Simulation summary

- short-circuited TiN(111)/Hf0.5Zr0.5O2(001)/TiN(111) capacitor with a polar Pca2_1 film and Ti-terminated electrodes, 8 cation planes thick, ordered alloy, rock-salt TiN strained to fit the film, abrupt single-domain model, polarization counted from cubic fluorite, polarized from bottom to top, with one added O atom in the top electrode, one per 79 Å², neutral cell: r2SCAN+rVV10 (remark: not checked against measurements; an electrode reconstructed; the defect may be spread over several sites; the film became distorted at an interface) shortest relaxed distance from the inserted O to a Ti 2.10 Å, distance from the added O to the nearest O (after relaxation) 2.88 Å, shortest relaxed distance from the inserted O to a N 2.94 Å
- rutile SnO2 (space group P42/mnm), Pt on Sn's site, net spin 1 μB at charge +1 and 0 μB at charge 0: HSE06 + one-dimensional multiphonon theory (remark: other routes probably dominate; such values missed their lab check badly, and real capture can be far faster) direct MPE electron capture cross section at room temperature (initial charge +1) 5.9e-22 cm², direct MPE electron capture cross section at 150 K (initial charge +1) 3.2e-22 cm², direct MPE electron capture cross section at 450 K (initial charge +1) 1.9e-21 cm², C_n (300 K, direct multiphonon capture, defect charge q = +1 before capture) 1.4e-14 cm³/s, E_σ for electron capture near 300 K, initial charge state q = +1 0.06 eV
- Mo3Al (space group Pm-3n), Ga diffusing by the vacancy mechanism, solute Ga substituted for Mo plus an Mo vacancy as the starting pair, whose minimum-energy configuration has Ga on the Al site, rich conditions bounded by the pure elements or by vacancies forming spontaneously, ignoring competing phases: DFT-r2SCAN (remark: this method missed its lab check; an upper bound; diffusion in real samples may be far faster) E_a for diffusion, equilibrium c_v, Mo-rich 5.57 eV, E_a for diffusion, equilibrium c_v, Al-rich 5.23 eV
- [Ni(H2O)6]²⁺ + C6H18N4 = [Ni(C6H18N4)(H2O)2]²⁺ + 4 H2O (aqueous), ligand, in any protonation state: triethylenetetramine: r2SCAN-D4/SMD//B3LYP-D4 with 12 explicit outer waters (remark: the same calculation in ωB97M-V/SMD missed its lab check; the method's mean absolute error on like measurements is 2.9 log units) log10 of the stability constant at 25 °C 20.6
- c-In2O3, (v_In–Zr_In) defect complex, charge -1, spin 1/2, on the In site with 6 O at a mean 2.18 Å and the In site with 6 O at a mean 2.19 Å, about C1 symmetry, nucleus: O with 4 In at 2.16 to 2.22 Å, 2.66 Å from the atom with the most spin: DFT-HSE06 (remark: this charge is never the stable one) isotropic ¹⁷O hyperfine constant A_iso -6.52 MHz, anisotropic ¹⁷O hyperfine coupling constant b (A∥ = a + 2b) -10.2 MHz, atomic spin population (Voronoi partitioning) 0.055 electrons, integrated s spin density inside the atomic PAW sphere 0.001 electrons, local p-channel spin population (PAW-sphere projection) 0.051 electrons
- polar orthorhombic (Pca21) HfO2 with Sr on 3.12% of the cation sites and compensating vacancies on 1.56% of the O sites, (001) film, +2% biaxial strain, Hf31SrO63 SQS cell, homogeneous polarization switching with polar and spacer layers interchanged: DFT (LDA) (remark: not checked against measurements) energy barrier to polarisation reversal, ΔE_b 26.7 meV per formula unit, energy difference between the reversed and initial states at fixed dopant positions 15.8 meV per formula unit, half the switched polarization along c 46.5 μC cm⁻²
- TaSi2 (space group P6_222), Ca diffusing by the vacancy mechanism, replacing silicon, with a silicon-site vacancy as its partner: DFT-r2SCAN Bader charge on Ca in the most stable configuration 1.10 e, Ca magnetic moment in the lowest-energy configuration 0 μ_B, ground-state relaxation volume 9.5 Å³, closest Ca-Ta contact in the lowest-energy structure 2.63 Å, closest Ca-Si contact in the lowest-energy structure 2.74 Å
- Si at the coincidence interface of Rh(111) with TiN(001), one solute atom per 1.00 nm², matched at 16:11 surface cells, rotated by 4.3°, TiN strained by 2.4% and -0.8%: RPBE (remark: the same calculation in r2SCAN missed its lab check; an idealized interface, with no sites tried inside the TiN) solute-induced change in the work of separation per solute atom in the Rice-Wang model, solute on the TiN side after fracture (negative = embrittling) 2.43 eV
- interstitial Si near the interface of SiO2 on Si3N4, 2.3 Å into the amorphous Si3N4 from interface 1, bonded to 2 N at charge +2, bonded to 1 N + 3 Si at charge -2: DFT-HSE06 (remark: one site in one model; its rebonding leaves an atom further out short of a bond; this method missed its lab check) Fermi level above the amorphous Si3N4 VBM at which charge states +1 and 0 have equal formation energy 2.52 eV, E_c − E(+1/0), amorphous Si3N4 1.92 eV, Fermi level above the amorphous SiO2 VBM at which charge states +1 and 0 have equal formation energy 4.94 eV, E_c − E(+1/0), amorphous SiO2 2.53 eV
- SiH4/CH2CHCH2-covered δ-Ni2Si(100) (b < a < c, Ni-terminated, 2.9 CH2CHCH2/nm²), slab cell with a surface area of 1.05 nm²: optB88-vdW//rev-vdW-DF2 (remark: the same calculation in rev-vdW-DF2 missed its lab check on clean surfaces; the layer rearranges into a higher form than its reference, and a lower one may exist) adsorption energy, with more negative values meaning stronger binding -1.17 eV, adsorption energy penalty vs. the clean surface (positive = weaker binding) 0.38 eV
- sphalerite-type CdTe, point defect Sr_Cd: DD-RSH-CAM Sr–Te nearest-neighbour bond length for charge 0 3.06 Å, Sr displacement from the ideal lattice site, charge state 0 0.09 Å
- initially clean beta-Si3N4(10-10) after adsorption of 2.3 × 10¹⁴ HBr molecules/cm², 1.32 nm² slab cell: r2SCAN+rVV10 (remark: a rebuilt layer, which a real surface needn't reach) mean QTAIM (Bader) atomic charge in the starting surface, surface Si subsequently bonded to 1 added Br 3.12 e, mean net atomic charge (Bader) after modification, surface Si with 1 added Br neighbours 3.13 e, mean Si–N back-bond length before modification, for back bonds that stay intact, surface Si bonded to 1 of the added Br 1.644 Å, mean bond distance from surface Si carrying 1 added Br to its back-bonded N neighbors, intact bonds, after modification 1.720 Å
- amorphous In-Ga-O with In:Ga = 2:1, O atom (bonded to 3 In and 1 Ga; 3.11 Å from the defect) at interstitial H (charge -1; as a hydroxyl; nearest metals In at 2.4 Å, In at 2.5 Å, In at 2.5 Å, In at 2.6 Å and Ga at 3.0 Å): HSE06 on r2SCAN geometries (remark: such values missed their lab check; a learned potential made the glass; metals trap two of the electrons, and in HSE06 such forms are almost never as stable as charge +1; includes a lasting rearrangement of the glass) ¹⁷O NMR quadrupolar coupling parameter C_Q 4.31 MHz
- cubic diamond (C), (S_C–S_C) defect complex, charge +1, spin 1/2, about C2h symmetry, nucleus: C with 4 C at 1.54 to 1.58 Å, 2.62 Å from the atom with the most spin, mean of 4 alike: DFT-HSE06 smallest-magnitude principal value of the ¹³C hyperfine tensor 6.92 MHz, ¹³C hyperfine principal value A_2 (intermediate in magnitude) 7.75 MHz, largest-magnitude principal value of the ¹³C hyperfine tensor 8.94 MHz, core-polarization correction to the ¹³C Fermi-contact hyperfine coupling 0.44 MHz
- reaction Ru(C6H6)(chd)* → Ru(C6H6)* + chd* on Ru(10-15) precovered with 1.2 chd per nm², 1.69 nm² cell, chd: 1,3-cyclohexadiene: harmonic transition-state theory on rev-vdW-DF2 (remark: this method missed its lab check on clean surfaces' barriers; DFT didn't follow the whole path; may be too fast, as any rise to the separated fragments isn't counted) base-10 logarithm of the reaction probability per incident gas molecule at 300 °C, if not blocked by the layer 0.0
- Al(CH2CHCH2)(C2H5) on the Al-terminated (10-11) surface of Ni2Al3: RPBE//rev-vdW-DF2 (remark: the same calculation in rev-vdW-DF2 missed its lab check) reaction energy of formation from solid aluminum, gaseous CH4 and gaseous H2 4.25 eV
- Pt(111)/w-AlN(0001)/Pt(111) capacitor in short circuit, 8 cation planes thick, fcc Pt strained to fit the film, abrupt single-domain model, with 1/3 N removed for each outermost cation at its top interface, polarized toward the top interface: r2SCAN+rVV10 (remark: not checked against measurements) bulk ⟨Δz⟩ (mean out-of-plane polar cation–anion offset) 0.59 Å
- 3C-SiC (space group F-43m), Mg on Si's site, net spin 1 μB at charge -1 and 0 μB at charge -2: DD-r2SCAN (remark: such values missed their lab check) Franck–Condon relaxation energy in charge state -1 after a vertical transition from charge state -2 0.39 eV, Huang–Rhys factor in charge state -1, starting from the geometry of charge state -2 5.6, accepting-mode phonon energy ħΩ for charge state -1, along the -1/-2 configuration coordinate 63 meV, Franck–Condon relaxation energy in charge state -2 after a vertical transition from charge state -1 0.46 eV, Huang–Rhys factor in charge state -2, starting from the geometry of charge state -1 6.0, accepting-mode phonon energy ħΩ for charge state -2, along the -1/-2 configuration coordinate 70 meV
- WS2 (space group P6_3/mmc), 2H, relaxed (pure) shear in the (0001)[1-100] system: r2SCAN+rVV10 change in volume when sheared to 5.7% strain 0.7 %, change in volume when sheared to 6.1% strain 0.7 %, change in volume when sheared to 7% strain 0.9 %
- HfO2 (space group Pca21), Sr on Hf's site, charge -1, spin 1/2, about C1 symmetry, nucleus: Sr with 8 O at 2.32 to 3.04 Å, part of the defect, 2.33 Å from the atom with the most spin: r2SCAN on HSE06 geometries (remark: this charge is never the stable one; the electron may be partly the host's own; the isotropic part lacks core polarization) ⁸⁷Sr Fermi contact constant a -23.8 MHz, axial part (A∥ − A_iso)/2 of the ⁸⁷Sr hyperfine interaction -7.18 MHz
- Si dangling bond with N_3 back-bonding and an added O, near the Si3N4/GaN interface on the polar faces, 1.0 Å from the N-face GaN (000-1) interface (interface 2) into the amorphous Si3N4: DFT-HSE06 (remark: one site in one model; the site was built around H, so may be tight; a lower structure may be missing; the passivant also bonds to other atoms; its rebonding leaves an atom further out short of a bond; not checked against measurements) E_pass (vs. O2 molecules, E_F at GaN midgap, exothermic if negative) -2.45 eV, passivation reaction energy (negative if exothermic) from H2O, releasing H2 (Fermi level at mid-gap of GaN) 0.17 eV
- rutile TiO2 (space group P4_2/mnm), point defect Cu_Ti, net magnetization 3 μB (q = 0), 2 μB (q = -1): DD-r2SCAN (remark: the same atoms are lower as another defect; depends on the cell's size; from an extrapolated curve; such values missed their lab check) Franck–Condon relaxation energy in charge state 0 after a vertical transition from charge state -1 1.15 eV, Huang–Rhys factor in charge state 0, starting from the geometry of charge state -1 33
- SiH3N(CH3)2(a) → N(CH3)2(a) + SiH3(a) on Si-terminated CoSi2(111) with 1.8 adsorbed PF3 per nm², slab cell with a surface area of 1.12 nm²: harmonic transition-state theory on RPBE//rev-vdW-DF2 (remark: a lower path may have been missed; any barrier to entering the layer is left out; may be too fast, as any rise to the separated fragments isn't counted) base-10 logarithm of the reaction probability per incident gas molecule at 300 °C, if not blocked by the layer -13.0
- hydroxylated α-Al2O3(0001) surface bearing 15.3 bridging OH per nm², reaction O-H* + (O)2GaEt* → (O)3Ga* + C2H6 (later ligand exchange; following O-H* + GaEt3 → O-GaEt2* + C2H6 and then O-H* + O-GaEt2* → (O)2GaEt* + C2H6; the grafted Ga is bonded to two O and one OH of the surface), A_cell = 1.37 nm²: r2SCAN+rVV10 (remark: this method missed its lab check on barriers) E_a 1.56 eV, reverse activation energy relative to the adsorbed products 1.24 eV